DFT results

compound & case & theory & remark & ⟨d(Al–O)⟩ (4 neighbors, defect Al with the smaller minimum Al–O distance) [Å] & mean Al–O distance over 2 neighbors of the defect Al with the longer nearest-O distance [Å] \\
\hline
C-type Y2O3 & aluminum–aluminum complex (Al_{Y}–Al_{Y}), charge 0, C1 symmetry & HSE06 at r2SCAN's lattice & the structure may be metastable in r2SCAN & 1.852 & 1.854 \\